DFT results

freestanding (101)-oriented HfO$_{2}$ thin film 8 cation layers thick, cut from the ferroelectric orthorhombic Pca2_1 phase, polar axis c, with 1 × (O replaced by 2 Cl) on each face per 36 Å² cell
functional: one-shot HSE06 on r2SCAN+rVV10 orbitals and geometries
remark: not checked against measurements; it may have no barrier to the lower form; only metastable; the k-mesh can miss a band edge
bulk-referenced electron affinity (positive polarization face): 2.40 eV
E$_{vac}$ − E$_{CBM}$(bulk) at the negative polar face: 4.46 eV

m-Hf$_{0.5}$Zr$_{0.5}$O$_{2}$ (-111) slab in vacuum (P21/c, 6 cation layers), Hf and Zr in alternate planes, with 2 H2O taken up on each face per 44 Å² cell
functional: r2SCAN+rVV10
remark: not checked against measurements; sensitive to the arrangement of H; the k-mesh can miss a band edge
electron affinity E$_{ea}$ of the termination with the higher vacuum energy, using the bulk conduction band edge: 2.33 eV
E$_{ea}$ relative to the bulk conduction-band edge (face with the lower vacuum energy): 2.29 eV

unsupported 8-cation-layer ZrO$_{2}$ (201) slab cleaved from the antipolar Pbca phase, indexed on a 10.1 × 5.3 × 5.1 Å cell, with 6 H2O taken up on each face per 75 Å² cell
functional: one-shot HSE06 on r2SCAN+rVV10 orbitals and geometries
remark: not checked against measurements; some molecules are loosely bound and turn easily; sensitive to the arrangement of H; the k-mesh can miss a band edge
E$_{ea}$ relative to the bulk conduction-band edge (mean of both sides): 2.29 eV